{"formula": "AlRu9", "sg": "P-6m2", "xc": "SevenNet-0 (machine-learned potential)", "remark": "without LO-TO splitting", "highest zone-center phonon frequency [cm⁻¹]": 265}
{"formula": "MoCuF6", "sg": "R-3", "xc": "vdW-DF-C09", "remark": "doubtful: it includes the strain energy of another functional's geometry", "formation energy [eV per atom]": -2.2}
{"formula": "LiLaSe2", "sg": "R-3m", "xc": "MACE-MPA-0+D3(BJ) (machine-learned potential)", "elastic constant C44 [GPa]": 18.89, "Poisson's ratio (Hill average)": 0.285, "longitudinal speed of sound in a polycrystal [km/s]": 3.727, "transverse speed of sound in a polycrystal [km/s]": 2.045, "elastic Debye temperature [K]": 232.7}
{"formula": "C10H12N2O8S2", "sg": "P-1", "case": "under 1 GPa pressure", "xc": "PBEsol+D3", "calculated band gap [eV]": 3.4}